r²SCAN+rVV10 predicts that ordered Rb0.5K0.5AgBr2 (#23) has a quadrupole coupling size (Br) of 177 MHz and a highest NQR line (Br) of 88.5 MHz. r2SCAN meta-GGA gives YRhIrB2 (#119) a quadrupole coupling size (B) of 0.881 MHz and a highest NQR line (B) of 0.450 MHz. r2SCAN meta-GGA gives ZrMoP (#62) a quadrupole coupling size (Mo) of 2.41 MHz, a highest NQR line (Mo) of 0.644 MHz, a field gradient Vzz (P) of -1.70 ×10²¹ V/m² and a field gradient's asymmetry (P) of 0.78. r2SCAN meta-GGA gives Ba3Sr2Cu (#12) a quadrupole coupling size (Cu) of 4.68 MHz and a highest NQR line (Cu) of 2.57 MHz. r2SCAN meta-GGA predicts that Cu3InTiS4 (#11) has a quadrupole coupling size (Ti) of 12.7 MHz and a highest NQR line (Ti) of 2.72 MHz. r²SCAN+rVV10 gives C5HBrClN3S (#14) a quadrupole coupling size (S) of 32.7 MHz, a highest NQR line (S) of 16.4 MHz, a field gradient Vzz (Br) of 79.1 ×10²¹ V/m², a field gradient's asymmetry (Br) of 0.11, a quadrupole coupling size (Br) of 590 MHz and a highest NQR line (Br) of 296 MHz. r²SCAN+rVV10 predicts that Fr3H2Br (P-3m1) has a quadrupole coupling size (Br) of 15.7 MHz and a highest NQR line (Br) of 7.87 MHz. r2SCAN meta-GGA predicts that KPdBrF2 (#63) has a quadrupole coupling size (Br) of 290 MHz, a highest NQR line (Br) of 145 MHz, a field gradient Vzz (F) of 15.4 ×10²¹ V/m² and a field gradient's asymmetry (F) of 0.00. r2SCAN meta-GGA predicts that Sc5In2Sb (#140) has a quadrupole coupling size (Sb) of 16.6 MHz and a highest NQR line (Sb) of 4.97 MHz. r²SCAN+rVV10 predicts that RbCuCdS2 (Cmme) has a quadrupole coupling size (Cu) of 60.0 MHz, a highest NQR line (Cu) of 30.5 MHz, a field gradient Vzz (Cd) of 3.40 ×10²¹ V/m², a field gradient's asymmetry (Cd) of 0.20, a field gradient Vzz (S) of 2.28 ×10²¹ V/m² and a field gradient's asymmetry (S) of 0.31. r2SCAN meta-GGA predicts that BaSrHfNbO6 (#216) has a quadrupole coupling size (O) of 0.509 MHz and a highest NQR line (O) of 0.151 MHz. r²SCAN+rVV10 gives Na2SrZrCl8 (#10) a quadrupole coupling size (Sr) of 77.8 MHz, a highest NQR line (Sr) of 12.6 MHz, a field gradient Vzz (Zr) of -2.22 ×10²¹ V/m², a field gradient's asymmetry (Zr) of 0.14, a quadrupole coupling size (Zr) of 9.45 MHz and a highest NQR line (Zr) of 2.82 MHz.